Computed values

Ba3CaPd2 [C2/m]; r2SCAN+rVV10; layer thickness between outermost nuclei: 3.89 Å; layer spacing in the crystal: 7.08 Å; shortest contact between layers: 4.52 Å
trigonal Ce1 Cl6 Li2 [#163]; r2SCAN+rVV10; layer thickness between outermost nuclei: 2.82 Å; layer strain when freed: 0.0 %; layer spacing in the crystal: 5.84 Å; shortest contact between layers: 3.71 Å
monoclinic Mg1 P1 S2 Se1 [#12]; r2SCAN+rVV10; layer thickness between outermost nuclei: 3.53 Å; layer strain when freed: 0.0 %; layer spacing in the crystal: 6.71 Å; shortest contact between layers: 3.85 Å
Ca2Ni [C2/m]; r2SCAN+rVV10; layer thickness between outermost nuclei: 4.60 Å; layer spacing in the crystal: 7.27 Å; shortest contact between layers: 3.93 Å
orthorhombic VOF₃ (vanadyl trifluoride) [#36]; r2SCAN+rVV10; layer thickness between outermost nuclei: 3.32 Å; layer spacing in the crystal: 3.93 Å; shortest contact between layers: 2.83 Å
monoclinic As1 Ge3 P2 [#12]; r2SCAN+rVV10; layer thickness between outermost nuclei: 4.83 Å; layer spacing in the crystal: 6.72 Å; shortest contact between layers: 3.49 Å
orthorhombic VOCl (vanadium(III) oxide chloride) [#59]; r2SCAN+U+rVV10; layer thickness between outermost nuclei: 5.25 Å; layer strain when freed: 0.0 %; layer spacing in the crystal: 7.92 Å; shortest contact between layers: 3.65 Å
monoclinic Hf1 Se4 Ti1 [#12]; r2SCAN+rVV10; layer thickness between outermost nuclei: 3.12 Å; layer strain when freed: 0.0 %; layer spacing in the crystal: 6.14 Å; shortest contact between layers: 3.66 Å
hexagonal CrSe₂ (chromium diselenide) [#194]; r2SCAN+rVV10; layer thickness between outermost nuclei: 3.15 Å; layer spacing in the crystal: 6.43 Å; shortest contact between layers: 3.78 Å
NbS2 [P1], layer: kind 2 of 3; r2SCAN+rVV10; layer thickness between outermost nuclei: 3.05 Å; layer strain when freed: 0.5 %; layer spacing in the crystal: 6.09 Å; shortest contact between layers: 3.55 Å
triclinic C₁₂H₈CdN₈S₂ [#2]; r2SCAN+rVV10; layer thickness between outermost nuclei: 4.22 Å; layer spacing in the crystal: 5.34 Å; shortest contact between layers: 2.59 Å
Ge4Se3S [P-1]; r2SCAN+rVV10; layer thickness between outermost nuclei: 2.59 Å; layer spacing in the crystal: 5.43 Å; shortest contact between layers: 3.36 Å